{"formula": "KLiSe", "sg": "P4/nmm, no. 129", "case": "(001)-oriented surface", "xc": "r2SCAN", "γ_surf [J/m2]": 0.18}
{"formula": "InGaO2", "sg": "Pbca, no. 61", "xc": "r2SCAN", "density ρ [g/cm3]": 6.03, "decomposition energy (negative if stable) [meV atom⁻¹]": 183, "cohesive energy [eV/atom]": 4.24}
{"formula": "Ra8In8O19", "sg": "Cm, no. 8", "xc": "HSE06", "computed VBM–CBM gap [eV]": 2.13}
{"formula": "NaCdGeAs2", "sg": "P-1", "xc": "r2SCAN", "shear modulus μ [GPa]": 12, "Young's modulus (Y) [GPa]": 32}